DFT results

[r2SCAN with HSE06 band edges] berlinite (aluminium phosphate) (P3_121, trigonal), lithium interstitial, growth conditions giving the lowest defect formation energy (remark: further charges may be stable): formation energy for EF in the middle of the band gap = 0.36 eV
[r2SCAN with HSE06 band edges] Lu2Ti4O11 (C2/c), Zr on Lu's site, in the growth that favours it most (remark: further charges may be stable): formation energy for EF in the middle of the band gap = -1.23 eV
[r2SCAN with HSE06 band edges] low-barium disilicate, hydrogen interstitial, growth conditions giving the lowest defect formation energy: formation energy for EF in the middle of the band gap = 1.05 eV
[r2SCAN with HSE06 band edges] 4H-silicon carbide (P6_3mc, hexagonal), copper incorporated on the carbon sublattice, 2a site, fractional coordinates 0, 0, 0.19, growth limit where the defect forms most readily (remark: further charges may be stable): formation energy for EF in the middle of the band gap = 5.83 eV